## a-Ga2O3, Ga atom (bonded to 5 O; to 4 O without the defect; 3.62 Å from the defect) at an O vacancy holding one H (charge -1; as H on metal; the missing O was bonded to 3 Ga; nearest metals Ga at 1.5 Å, Ga at 1.7 Å, Ga at 2.2 Å, Ga at 2.9 Å and Ga at 3.4 Å)
LAK on r²SCAN geometries results
remark: such values missed their lab check; a learned potential made the glass; metals trap two of the electrons, and in HSE06 such forms are almost never as stable as charge +1; includes a lasting rearrangement of the glass; the sign means little, as η is near 1
NQCC C_Q for Ga-71: -9.1 MHz

## underdense amorphous InGaZnO4 of density 5.24 g/cm³, Ga atom (bonded to 4 O at 1.80 to 1.88 Å), quenched structure 8, no defects
r2SCAN results
remark: such values missed their lab check; a learned potential made the glass; the sign means little, as η is near 1
NQCC C_Q for Ga-71: 16.7 MHz
electric field gradient asymmetry parameter: 0.95

## amorphous phase of In-Ga-Zn-O with 2:1:1 cation stoichiometry, Ga atom (with a share of the trapped electrons; neighbours O at 1.85, 1.94 and 2.01 Å; nearest metal Ga at 2.64 Å; 1.59 Å from the defect) at an O vacancy (charge 0; the missing O was bonded to 1 In and 2 Ga; nearest metals Ga at 1.6 Å, Ga at 1.6 Å, In at 2.1 Å, Zn at 3.2 Å and In at 3.2 Å)
LAK on r²SCAN geometries results
remark: such values missed their lab check; a learned potential made the glass
NQCC C_Q for Ga-71: -21.1 MHz
electric field gradient asymmetry parameter: 0.78

## amorphous phase of In-Ga-Zn-O with 1:3:2 cation stoichiometry, Ga atom (bonded to 4 O; 3.05 Å from the defect) at an O vacancy (charge 0; the missing O was bonded to 1 Ga and 3 Zn; nearest metals Zn at 1.4 Å, Ga at 1.6 Å, Zn at 2.0 Å, Zn at 2.0 Å and Ga at 3.1 Å)
LAK on r²SCAN geometries results
remark: such values missed their lab check; a learned potential made the glass
NQCC C_Q for Ga-71: 14.3 MHz

## amorphous phase of In-Ga-Zn-O with 3:2:1 cation stoichiometry, Ga atom (bonded to 4 O; 3.95 Å from the defect) at an O vacancy holding two H (charge 0; as two H on metals; the missing O was bonded to 2 In, 1 Ga and 1 Zn; nearest metals Zn at 1.9 Å, Ga at 2.1 Å, In at 2.5 Å, In at 3.1 Å and In at 3.6 Å)
r2SCAN results
remark: such values missed their lab check; a learned potential made the glass; the sign means little, as η is near 1
NQCC C_Q for Ga-71: 8.4 MHz
electric field gradient asymmetry parameter: 0.96

## amorphous phase of In-Ga-Zn-O with 2:2:1 cation stoichiometry, Ga atom (bonded to 4 O at 1.80 to 1.84 Å), quenched structure 4, no defects
r2SCAN results
remark: such values missed their lab check; a learned potential made the glass
NQCC C_Q for Ga-71: 13.5 MHz
electric field gradient asymmetry parameter: 0.51

## amorphous phase of In-Ga-Zn-O with 1:1:2 cation stoichiometry, Ga atom (bonded to 4 O at 1.78 to 1.95 Å), quenched structure 6, no defects
LAK on r²SCAN geometries results
remark: such values missed their lab check; a learned potential made the glass
NQCC C_Q for Ga-71: 24.6 MHz

## amorphous In-Ga oxide (In:Ga = 1:1), Ga atom (bonded to 5 O at 1.82 to 2.22 Å), defect-free, quenched sample 2
r²SCAN with semicore states results
remark: such values missed their lab check; a learned potential made the glass; the sign means little, as η is near 1
NQCC C_Q for Ga-71: -24.3 MHz

## amorphous In-Ga-Zn oxide (In:Ga:Zn = 3:1:1), Ga atom (bonded to 4 O at 1.80 to 1.89 Å), defect-free, quenched sample 4
LAK on r²SCAN geometries results
remark: such values missed their lab check; a learned potential made the glass
NQCC C_Q for Ga-71: -24.2 MHz

## amorphous Ga-Zn oxide (Ga:Zn = 5:1), Ga atom (bonded to 5 O at 1.88 to 2.12 Å), defect-free, quenched sample 2
LAK on r²SCAN geometries results
remark: such values missed their lab check; a learned potential made the glass
NQCC C_Q for Ga-71: 11.0 MHz

## amorphous In-Ga-Zn oxide (In:Ga:Zn = 3:1:2), Ga atom (bonded to 4 O; 3.46 Å from the defect) at an O vacancy holding one H (charge +1; as H on metal; the missing O was bonded to 3 In; nearest metals In at 2.0 Å, In at 2.0 Å, In at 2.2 Å, Ga at 3.5 Å and Zn at 3.7 Å)
HSE06 on r²SCAN geometries results
remark: such values missed their lab check; a learned potential made the glass
NQCC C_Q for Ga-71: -13.1 MHz

## amorphous In-Ga mixed oxide with a molar In-to-Ga ratio of 1:5, Ga atom (bonded to 4 O at 1.81 to 1.88 Å) (the lower in coupling of 2 such), quenched structure 2, no defects
LAK on r²SCAN geometries results
remark: such values missed their lab check; a learned potential made the glass
NQCC C_Q for Ga-71: -18.4 MHz

## amorphous Ga-Zn mixed oxide with a molar Ga-to-Zn ratio of 1:1, Ga atom (bonded to 5 O; 3.22 Å from the defect) at an O vacancy holding one H (charge +1; as H on metal; the missing O was bonded to 3 Ga; nearest metals Ga at 1.7 Å, Ga at 2.0 Å, Ga at 2.7 Å, Zn at 3.2 Å and Zn at 3.2 Å)
LAK on r²SCAN geometries results
remark: such values missed their lab check; a learned potential made the glass
NQCC C_Q for Ga-71: -19.2 MHz

## amorphous phase of In-Ga-Zn-O with 2:3:1 cation stoichiometry, Ga atom (bonded to 6 O; to 5 O without the defect; 3.72 Å from the defect) at an O vacancy holding one H (charge +1; as H on metal; the missing O was bonded to 1 In and 2 Ga; nearest metals Ga at 1.7 Å, In at 2.0 Å, Ga at 2.8 Å, Ga at 2.9 Å and Ga at 3.3 Å)
r2SCAN results
remark: such values missed their lab check; a learned potential made the glass
NQCC C_Q for Ga-71: -15.4 MHz
electric field gradient asymmetry parameter: 0.07

## amorphous phase of In-Ga-Zn-O with 1:3:6 cation stoichiometry, Ga atom (neighbours O at 1.84, 1.90 and 1.91 Å; H at 1.56 Å; nearest metal Zn at 2.91 Å; 1.56 Å from the defect) at an O vacancy holding one H (charge +1; as H on metal; the missing O was bonded to 1 In, 1 Ga and 1 Zn; nearest metals Ga at 2.0 Å, Zn at 2.3 Å, In at 2.7 Å, Zn at 3.3 Å and Zn at 3.5 Å)
HSE06 on r²SCAN geometries results
remark: such values missed their lab check; a learned potential made the glass; includes a lasting rearrangement of the glass
NQCC C_Q for Ga-71: -28.8 MHz
electric field gradient asymmetry parameter: 0.77

## amorphous In-Ga mixed oxide with a molar In-to-Ga ratio of 3:1, Ga atom (bonded to 4 O; 3.44 Å from the defect) at an O vacancy holding two H (charge +2; as one H on metal and a hydroxyl; the missing O was bonded to 2 In and 2 Ga; nearest metals Ga at 2.0 Å, In at 2.2 Å, Ga at 2.2 Å, In at 2.7 Å and Ga at 3.4 Å)
r2SCAN results
remark: such values missed their lab check; a learned potential made the glass; the sign means little, as η is near 1
NQCC C_Q for Ga-71: -14.2 MHz
electric field gradient asymmetry parameter: 0.98

## amorphous phase of In-Ga-Zn-O with 4:2:3 cation stoichiometry, Ga atom (bonded to 4 O at 1.84 to 1.88 Å), quenched structure 2, no defects
HSE06 on r²SCAN geometries results
remark: such values missed their lab check; a learned potential made the glass
NQCC C_Q for Ga-71: -8.5 MHz

## amorphous In-Ga-Zn oxide (In:Ga:Zn = 2:1:2), Ga atom (bonded to 4 O; 3.49 Å from the defect) at an O vacancy (charge 0; the missing O was bonded to 3 In and 1 Ga; nearest metals Ga at 1.8 Å, In at 2.0 Å, In at 2.4 Å, In at 2.5 Å and Ga at 3.5 Å)
HSE06 on r²SCAN geometries results
remark: such values missed their lab check; a learned potential made the glass
NQCC C_Q for Ga-71: -22.9 MHz

## amorphous phase of In-Ga-Zn-O with 2:1:3 cation stoichiometry, Ga atom (bonded to 5 O; to 4 O without the defect; 3.25 Å from the defect) at interstitial H (charge +1; as a hydroxyl; nearest metals Zn at 2.5 Å, Zn at 2.5 Å, In at 2.7 Å, Zn at 2.7 Å and In at 3.0 Å)
LAK on r²SCAN geometries results
remark: such values missed their lab check; a learned potential made the glass; the sign means little, as η is near 1
NQCC C_Q for Ga-71: 12.6 MHz

## amorphous phase of In-Ga-Zn-O with 1:2:1 cation stoichiometry, Ga atom (bonded to 4 O; 2.64 Å from the defect) at an O vacancy (charge +2; the missing O was bonded to 2 In and 1 Ga; nearest metals In at 2.4 Å, Ga at 2.6 Å, Ga at 2.8 Å, In at 3.0 Å and Ga at 3.2 Å)
r2SCAN results
remark: such values missed their lab check; a learned potential made the glass
NQCC C_Q for Ga-71: 20.4 MHz
electric field gradient asymmetry parameter: 0.40